Simulation summary

compound & symmetry & theory & average volume per atom [Å³/atom] \\
\hline
triclinic FeSr2N2 & #2 & r2SCAN & 18.5 \\